DFT results

DFT-PBEsol predicts that a neutral arsenic antisite on the antimony site (next to 1 Al and 3 Ga) in AlAsGaSb in R3m (32-atom supercell, referenced to the pure elements) has a defect formation enthalpy ΔHf of -0.4 eV.

DFT-PBEsol gives a neutral scandium antisite on the antimony site in SbScSr in P4/nmm (24-atom supercell, referenced to the pure elements) a defect formation enthalpy ΔHf of 4.1 eV.

DFT-PBEsol predicts that a neutral lanthanum antisite on the rhodium site in La4Rh3 in I-43d (La-rich environment, 28 atoms per supercell) has a defect formation enthalpy ΔHf of 1.1 eV.

DFT-r2SCAN predicts that a neutral Al vacancy (site 1 of 2) in YInAl2N4 in I-4 (40-atom cell, from the pure elements) has a defect formation enthalpy ΔHf of 9.2 eV.